First-principles data

| Crystal | Case | Functional | Remark | Average length of the stretching bonds [Å] | Interatomic force constant along the bond axis, from the Cartesian Hessian [eV/Å²] | Length of the H···Cl hydrogen bond [Å] |
|---|---|---|---|---|---|---|
| alpha-cristobalite SiO2 (101) surface carrying 4.9 × 10¹⁴ single silanols/cm² | band of the O-H stretch of hydrogen-bonded OH bonded to Si (one mode per cell) at the reacting site after the step O-SiMe3* + ZrCl4 → O-ZrCl3* + SiMe3Cl (earlier: SiMe3(NMe2) binds at O-H and loses NMe2 as HNMe2), cell area 1.6 nm² | r²SCAN+rVV10 | the product may have lower forms | 0.970 | 45.0 | 2.25 |